Calculated properties

Al4SiGe3P4 in Cm, +2% biaxial strain in the (001) plane by MACE-MPA-0+D3(BJ) (machine-learned potential) -> V/N 21.4 Å³/atom